Computed values

| compound | system | method | remark | permeation activation energy E_P (maximum along the most favorable pathway through the glass, measured from the free gas) [eV] | diffusion activation energy E_D (maximum along the most favourable pathway through the glass, measured from the most stable site) [eV] |
|---|---|---|---|---|---|
| SiO2 in non-crystalline form | one He atom, bottleneck geometry for a single cell: centre to nearest atom of the empty glass 2.63 Å, ring composition 9 Si and 9 O, shortest guest–glass separation He···O 2.66 Å | PBE0-D3(BJ) on r2SCAN+rVV10 geometries | not checked against measurements; a learned potential made the glass | 0.00 | 0.04 |